a single Ti adatom on bare C54-TiSi2(001) | r2SCAN+rVV10 (remark: this method missed its lab check on barriers; the adatom is metastable, as it's lower once it enters or rearranges the surface; it may sink or react before it hops; a lower route may have been missed; the thin slab distorts; the surface is metastable, as it has a lower form) | hopping diffusion barrier in the second easiest direction 0.801 eV
adsorbed Ni monomer on compressively strained Cu(110) (3%, biaxial) | PBEsol (remark: not checked against measurements) | hopping diffusion barrier in the second easiest direction 1.776 eV | barrier for exchange with a surface atom 0.217 eV
one Nb atom adsorbed on bare NiSi(010) (Pnma, b < a and b < c) | rev-vdW-DF2 (remark: the same calculation in r2SCAN+rVV10 missed its lab check on barriers; the adatom is only metastable, as it can enter the surface; probably depends on the cell's size; the thin slab distorts; the surface is metastable, as it has a lower form) | hopping diffusion barrier in the second easiest direction 2.495 eV